{"formula": "TaCl5 adsorbed on a bare TiSi2 (C54) (001) slab", "case": "associative (non-dissociative) adsorption at 0.64 nm⁻²", "xc": "r²SCAN+rVV10", "remark": "the thin slab distorts; the surface is metastable, as it has a lower form; at best metastable, as a reacted form is lower in r2SCAN+rVV10", "surface deformation energy [eV]": 0.52, "adsorbate preparation energy [eV]": 3.66, "interaction energy of the deformed adsorbate and surface [eV]": -9.28, "dispersion component of the adsorption energy from the nonlocal correlation functional [eV]": -0.70, "change in vibrational zero-point energy (ZPE) due to adsorption [eV]": 0.01, "highest normal-mode wavenumber of the adsorbate in the harmonic approximation [cm-1]": 350}
{"formula": "the Σ5 (430)/(100)[001] asymmetric tilt grain boundary in CsCl-type RhAl", "xc": "RPBE", "remark": "not checked against measurements", "work of separation (W_sep) [J/m2]": 2.57}